First-principles data

Q: What does LDA give for RhCo in R-3m, rhombohedral (under 4.5 GPa)?
A: The N(E) within ~0.2 eV of EF is 1.538 states/eV per atom, the mean Fermi speed is 3.879 10⁵ m/s, the spin polarisation in the vicinity of the Fermi level is 0.34 % and the largest local magnetic moment (spin contribution) is 1.122 μB.